Simulation summary

Mg2V4CN [P-3m1] was studied in MACE-MPA-0 (machine-learned potential), where its volume per atom equals 13 A^3/atom. chlorine [Fmmm] (P = 2 GPa) was studied in r2SCAN+D3(BJ) (remark: doubtful), where its density equals 2.361 g/cm^3. As measured, Cl (solid, Cmce) at ambient pressure has a density of 2.09 g/cm³ (solidified gas). Within rVV10, VNO5 [P4/nmm] (remark: without LO-TO splitting) is found to have a highest-frequency Γ mode without LO–TO splitting of 978 cm^-1. Mg4IrCu [I422] was studied in vdW-DF-cx, where its density of states N(E) averaged over approximately E_F ± 0.2 eV equals 0.227 states/eV per atom. AgBS2 [I-42d] was studied in DFT (r2SCAN), where its B_0 equals 99 GPa. LaPtGe2Si [I4mm] was studied in hybrid DFT (HSE06), where its lowest optical phonon frequency at Γ (imaginary shown as negative) equals 90.57 cm^-1. ilmenite magnesium metastannate was studied in hybrid DFT (HSE06), where its calculated bandgap equals 4.5 eV. When MgSnO3 (phase not stated) is measured, the optical gap is 3.38 eV (film, direct allowed, spray-deposited from 1:1 Mg:Sn solution, annealed at 500 C, Tauc plot). K2SF6 [Fm-3m] was studied in DFT (PBEsol), where its G_VRH equals 9.44 GPa, its Hill Young's modulus E_H equals 24.42 GPa, its elastic constant C11 equals 30.97 GPa, its elastic constant C12 equals 14.09 GPa and its elastic constant C44 equals 10.17 GPa. MgHg2Zn2S5 [R3m] was studied in DFT (r2SCAN), where its enthalpy of formation equals -0.8 eV per atom. Fe5Ga [C2/m] (+1.6% uniaxial strain along [010]) was studied in DFT (PBEsol), where its lowest optical phonon frequency at Γ (imaginary shown as negative) equals 128.3 cm^-1. Within DFT (r2SCAN), Cd2Ag3 [Immm] (-4.5% uniaxial strain along [001]) is found to have a volume per atom of 18 A^3/atom. Within HISS+SOC, La2ZnNiSb2 [P-6m2] is found to have a density of states N(E) averaged over approximately E_F ± 0.2 eV of 0.451 states/eV per atom. Within PET-OMAD-S (machine-learned potential), Sn6Si3Ge [R3m] (P = 4.5 GPa) (remark: without LO-TO splitting) is found to have a highest-frequency Γ mode without LO–TO splitting of 382 cm^-1. TiAgAl2 [Fm-3m] was studied in PET-OMat-S (machine-learned potential), where its enthalpy of formation equals -0.1 eV per atom. SrMg4 [Fmmm] was studied in DFT (r2SCAN), where its density of states N(E) averaged over approximately E_F ± 0.4 eV equals 0.600 states/eV per atom and its maximum phonon frequency at Γ (simulation cell) equals 273.2 cm^-1. GaAl2P2Sb [Imm2] was studied in LAK, where its electron effective mass m* equals 0.22 m_e.